Computed values

| compound | symmetry | system | functional | remark | substitution energy [eV] |
|---|---|---|---|---|---|
| Ir₇Pt | Cmmm, No. 65 | Pd_Pt, 1 in 4 | SevenNet-l3i5 (machine-learned potential) | - | 0.16 |
| GeSiO4 | P-421m | Ga substituting for Ge, 1 in 4 | SCAN | doubtful: it includes the strain energy of another functional's geometry | 1.35 |